Calculated properties

Y-substituted wurtzite GaN (16.7% cation-site substitution), film orientation (0001), biaxial strain -3%, one Ga40Y8N48 SQS, switching path: uniform, via layered hexagonal / DFT (PBEsol) (remark: not checked against measurements) / ferroelectric switching barrier 520.5 meV per formula unit / total energy change on polarization reversal with the dopant configuration frozen 3.9 meV per formula unit